Computed values

compound	space group	case	functional	result
NbAl3	I4/mmm	Fe diffusing by the vacancy mechanism, on Al's site, paired with a vacancy of Al	r2SCAN	iron Bader net charge in the minimum-energy state -0.30 e; magnetic moment of Fe in the lowest-energy state 3.09 Bohr magnetons; ground-state relaxation volume -3.0 Å³; minimum Fe-Nb distance in the ground state 2.70 Å; minimum Fe-Al distance in the ground state 2.78 Å
Ti2CN	I41/amd	Fe_i center, an ordered alloy	r2SCAN	Fe Bader charge 0.49 e; Fe magnetic moment 1.50 Bohr magnetons; Ω_rel 17.3 Å³; shortest iron-carbon distance 1.91 Å; shortest iron-nitrogen distance 1.91 Å; shortest iron-titanium distance 2.17 Å